Computed values

Si(111):H (1 H per top Si) + 0.9 HCl/nm², recoil ejection of SiCl from the surface, SiCl with 3 Si-Si bonds to the surface given 9.623 eV of translational energy straight out along the normal, its Si starting 2.24 Å under the highest atom, single run in a 1.15 nm² cell at 0 K by r2SCAN molecular dynamics → restoring force on the SiCl group at t = 124.09 fs 0.22 eV/Å